We ran r2SCAN+rVV10 on Cs4BeH6 (space group Cm) and found that its electron mass (at 10° from [10−1]) is 0.93 m_e, its electron mass (at 6° from [101]) is 1.5 m_e and its electron mass (along b) is 2.2 m_e.